## InGaAl4As6 in Pm, Zn substituting for Al (site 2 of 4), 1 in 16
r²SCAN results
a: 7.046 angstrom
cell length b: 4.048 angstrom
length of lattice vector c: 9.958 angstrom
mean dopant–neighbour distance over the 4 closest atoms: 2.461 angstrom
lattice volume change on a per-atom basis: -0.164 %

## Cs2In2As2O in C2/m, (010) face, 10.8 Å thick film
HSEsol results
calculated band gap: 1.42 eV

## Nb10Sn7 in P-31m, neutral oxygen in an interstitial position, tin-rich, 34 atoms/cell
r²SCAN results
formation energy: -2.29 eV

## Fe4Pt4Pd2MnNi5 in P2/m
PET-OMat-S (machine-learned potential) results
S-wave velocity of the polycrystalline material: 2.634 km s⁻¹
Debye temperature Θ_D from the average sound velocity: 369.7 K

## Cr23C6 in Fm-3m, Au substituting for Cr (4-fold site), 1 in 23
r²SCAN results
a: 10.54 angstrom
mean dopant–neighbour distance over the 4 closest atoms: 2.590 angstrom
lattice volume change on a per-atom basis: 1.545 %

## ScRh3B4 in P63/m, neutral B vacancy (8-fold site), 32-atom cell, from the pure elements
r2SCAN+SOC results
remark: doubtful: it includes the strain energy of another functional's geometry
formation energy: 2.01 eV

## anti-ReO3-type Na3N, phosphorus at the nitrogen position, 1-in-8 replacement
GGA-PBEsol results
DOS within ~0.4 eV of E_F: 0.574 states/eV per atom

## BaSnNb2O8 in C2/m
r2SCAN+rVV10 results
calculated band gap: 4.72 eV